DFT results

Calculations on the ligand transfer F* + TiCl4 → Cl* + TiFCl3, which hands Cl to a top Ga atom (originally bonded to 5 F) on fivefold site on the (01-12) surface of GaF3 (2.01 nm² cell) with rev-vdW-DF2//r2SCAN+rVV10 (remark: not checked against measurements) yield an energy of the most stable bound state found, relative to the separated reactants of -1.67 eV.